Computed values

When the sublimation 1/2 Ga2(C4H7O3)2(Me)4(s) → GaC6H13O3(g) (C4H7O3 has SMILES COC(=O)C(C)[O-]) (molecular lattice, space group P21, primitive-cell Z = 2) is calculated with rev-vdW-DF2 (remark: this method missed its lab check on differences between like compounds; probably too high, as the crystal has no thermal expansion or disorder), the ΔS_subl (T = 298 K, P = 1 bar) is 222 J/(mol K).
When the sublimation Zr2(C6H15NSi)2(NMe2)4(s) → Zr2(C6H15NSi)2(NMe2)4(g) (C6H15NSi has SMILES CC[Si]([N-2])(CC)CC) (molecular crystal, space group P21/c, 2 formula units per primitive cell, hypothetical packing copied from the Ti analogue) is calculated with rev-vdW-DF2 (remark: this method missed its lab check on differences between like compounds; probably too high, as the crystal has no thermal expansion or disorder), the ΔS_subl (T = 298 K, P = 1 bar) is 258 J/(mol K).
When the sublimation 1/2 Ga2(C2H6NO)2(Et)4(s) → GaC6H16NO(g) (C2H6NO has SMILES NCC[O-]) (P21/c molecular solid, 2 f.u. in each primitive cell, hypothetical packing borrowed from the analogous aluminum compound) is calculated with rev-vdW-DF2 (remark: this method missed its lab check on differences between like compounds; probably too high, as the crystal has no thermal expansion or disorder), the ΔS_subl (T = 298 K, P = 1 bar) is 222 J/(mol K).
We ran rev-vdW-DF2 on solid Mn(C14H23)2 (C14H23 has SMILES CC(C)c1cc(C(C)C)c(C(C)C)[cH-]1) (molecular crystal, space group P-1, Z = 1 in the primitive cell) (remark: this method missed its lab check on differences between like compounds; probably too high, as the crystal has no thermal expansion or disorder) and found that its ΔS_subl (T = 298 K, P = 1 bar) is 253 J/(mol K).
When solid C7H16BN (SMILES [BH3-][N+]12CCC(CC1)CC2) (molecular lattice, space group P213, primitive-cell Z = 4) is calculated with rev-vdW-DF2 (remark: this method missed its lab check on differences between like compounds; probably too high, as the crystal has no thermal expansion or disorder), the ΔS_subl (T = 298 K, P = 1 bar) is 181 J/(mol K).